Relaxed structures from a DFT study of a free-standing (110) film of 8 cation layers cut from cubic (fluorite, Fm-3m) CeO2; with 2 × (O replaced by 2 F) on each face per 42 Å² cell

They can include metastable forms, forms that only their symmetry keeps from distorting, and reference structures, such as a clean host or a free molecule. Many lattices were held, and may come from another functional. Learned potentials proposed many of the starting structures, and made any amorphous part.

A film (16 Ce, 8 F and 28 O atoms), relaxed in r2SCAN+rVV10:
52
Lattice="5.4268 0 0 0 7.6747 0 0 0 31.5" pbc="T T F"
F 5.403 3.819 7.022
F 0.036 7.656 7.022
F 3.956 1.916 8.936
F 1.489 5.753 8.936
Ce 0.01 0.002 9.041
Ce 0.009 3.839 9.041
O 1.161 1.922 9.257
O 4.284 5.759 9.257
O 4.068 0.102 10.956
Ce 2.643 1.921 10.958
O 4.069 3.738 10.952
O 1.377 3.939 10.955
Ce 2.803 5.758 10.958
O 1.377 7.576 10.952
O 1.34 1.92 12.838
O 4.107 5.757 12.837
Ce 0.01 0.002 12.875
O 4.057 1.922 12.922
Ce 0.01 3.839 12.875
O 1.39 5.759 12.922
O 1.365 0.025 14.796
Ce 2.731 1.922 14.798
O 1.365 3.818 14.795
O 4.081 3.862 14.794
Ce 2.718 5.759 14.798
O 4.081 7.656 14.793
Ce 0.011 0.003 16.712
O 1.375 1.922 16.73
O 4.089 1.922 16.699
Ce 0.011 3.841 16.712
O 1.371 5.759 16.708
O 4.085 5.759 16.721
O 4.074 0.009 18.617
Ce 2.735 1.923 18.635
O 1.363 3.847 18.645
O 4.074 3.836 18.617
Ce 2.737 5.76 18.634
O 1.363 7.673 18.645
Ce 0.025 0.004 20.546
O 4.173 1.923 20.487
Ce 0.025 3.842 20.546
O 4.173 5.76 20.48
O 1.445 1.924 20.611
O 1.445 5.761 20.618
O 4.055 0.003 22.305
O 4.055 3.844 22.304
F 1.411 0.009 22.518
Ce 2.891 1.923 22.466
F 1.411 3.839 22.518
Ce 2.89 5.761 22.465
F 2.747 1.938 24.478
F 2.71 5.773 24.475
